Simulation summary

RuCa2H6 (Fm-3m, #225) by evGW0@r2SCAN => computed band gap 4.27 eV
Ir4RuY5 (P4/mmm, #123) by r²SCAN => computed band gap 0.00 eV
AgNi6Ir (P4/mmm, #123) by HSE03 => computed band gap 0.00 eV
RbRuF6 (rubidium hexafluororuthenate(V)), (11-20)-cut slab, slab thickness of about 8 Å by HISS => computed band gap 4.96 eV